{"formula": "Li3MoO4", "sg": "Pmmn", "case": "(011) surface", "xc": "r2SCAN", "surface energy σ [J m⁻²]": 0.47}
{"formula": "orthorhombic TaPt₃", "sg": "Pmmn, No. 59", "case": "(001) surface plane", "xc": "r2SCAN", "surface energy σ [J m⁻²]": 1.95}
{"formula": "monoclinic Sr₂IrNbO₆", "sg": "C2/m, No. 12", "case": "(010) surface plane", "xc": "r2SCAN", "surface energy σ [J m⁻²]": 1.57}
{"formula": "tetragonal Be₂SeS", "sg": "P4̄m2, No. 115", "xc": "r2SCAN", "modulus of rigidity (G) [GPa]": 63, "modulus of elasticity [GPa]": 153}
{"formula": "δ-yttrium dihydride", "xc": "the relaxation of a second structure type (r2SCAN)", "theoretical Kohn–Sham gap change on transformation to the rutile phase [eV]": 0.00, "relative change in volume on going to the rutile phase [%]": 14.2}
{"formula": "tetragonal Nb₅Pd₄P₄", "sg": "I4/m, No. 87", "xc": "r2SCAN", "K0 [GPa]": 202}
{"formula": "trigonal Ti₆ON", "sg": "P3̄1c, No. 163", "xc": "r2SCAN", "K0 [GPa]": 165}
{"formula": "cubic Co₁₀RuB₃", "sg": "Fm3̄m, No. 225", "xc": "r2SCAN", "mean atomic volume [Å^3/atom]": 9.9}
{"formula": "monoclinic Ga₄VO₈", "sg": "C2/m, No. 12", "xc": "r2SCAN+DMFT on the frontier bands at 600 K", "instantaneous local moment √⟨m_z²⟩ from DMFT for the frontier bands [Bohr magnetons]": 1}
{"formula": "HfTiN", "sg": "Cmmm", "xc": "r2SCAN", "modulus of rigidity (G) [GPa]": 114, "modulus of elasticity [GPa]": 290}
{"formula": "monoclinic Mn₂Zn₅", "sg": "C2/c, No. 15", "xc": "r2SCAN", "density ρ [g/cc]": 7.33, "energy relative to the most stable decomposition products [meV/atom]": 41, "cohesive energy per atom [eV atom⁻¹]": 2.03, "DOS at EF [per eV per atom]": 0.39}
{"formula": "tetragonal Mo₄Fe₄Si₇", "sg": "I4/mmm, No. 139", "xc": "r2SCAN", "K0 [GPa]": 211}